Computed values

When Al5 C3 N1 [P63/mmc] is calculated with r²SCAN, the shear modulus is 124 GPa and the Young modulus is 303 GPa.